Compound, Space group, Functional, Result
NiCr2TiO6, R3, r²SCAN+U shifted to the HSE06 gap, refractive index extrapolated to infinite wavelength 2.27; clamped-ion dielectric permittivity ε(∞) 5.15; refractive index at 589 nm 2.35; birefringence Δn at long wavelengths 0.029; birefringence Δn at 589 nm 0.029; Abbe number V_d 20
NaLiYCl5, #15, r²SCAN+rVV10 shifted to the HSE06 gap, refractive index extrapolated to infinite wavelength 1.66; clamped-ion dielectric permittivity ε(∞) 2.76; refractive index at 589 nm 1.69; birefringence Δn at long wavelengths 0.020; birefringence Δn at 589 nm 0.022; Abbe number V_d 42
LiCuIn2S4, #82, r²SCAN shifted to the HSE06 gap, refractive index extrapolated to infinite wavelength 2.40; clamped-ion dielectric permittivity ε(∞) 5.76; refractive index at 589 nm 2.71; birefringence Δn at long wavelengths 0.038; birefringence Δn at 589 nm 0.068; direct optical absorption onset E_onset at 1 μm⁻¹ 2.02 eV
RbU2O6, #74, r²SCAN+U shifted to the HSE06 gap, refractive index extrapolated to infinite wavelength 1.94; clamped-ion dielectric permittivity ε(∞) 3.76; refractive index at 589 nm 2.00; birefringence Δn at long wavelengths 0.015; birefringence Δn at 589 nm 0.011; Abbe number V_d 21